Computed values

formula  symmetry  case  functional  remark  vertical emission energy if radiative (electron capture at charge -2) [eV]  vertical photoionization energy (electron release from charge -3) [eV]
monoclinic hafnium dioxide  P21/c, no. 14  Rh-for-Hf substitution (RhHf), net spin 1 μB at charge -2 and 0 μB at charge -3, in a metastable form at charge -2  DD-r2SCAN  such values missed their lab check  0.85  2.79